{"formula": "La6IrRhO14", "sg": "C2/m, no. 12", "xc": "GGA-PBEsol", "remark": "doubtful", "energy relative to the composition-weighted average of La3IrO7 and La3RhO7 in their Cmcm forms [meV atom⁻¹]": -8.433, "Poisson's ratio (Hill)": 0.293, "aggregate compressional wave velocity VP [km s⁻¹]": 5.237, "shear sound speed (polycrystalline) [km s⁻¹]": 2.833, "Debye temperature from elastic wave velocities [K]": 389.5}